Simulation summary

orthorhombic CaLaGa₃S₇ [Cmm2], (100) surface | r2SCAN+rVV10 (remark: perhaps lowered by a distortion) | surface energy per unit area: 0.69 J m⁻²
antiperovskite Ca3SnO [Pm-3m], (110) surface | DFT-r2SCAN | surface energy per unit area: 0.95 J m⁻²
Ba3CaSi8 [R32], (11-23) surface | DFT-r2SCAN | surface energy per unit area: 0.78 J m⁻²
trigonal ZnHfN₂ [P3m1], (101̄1) surface | DFT-r2SCAN | surface energy per unit area: 1.49 J m⁻²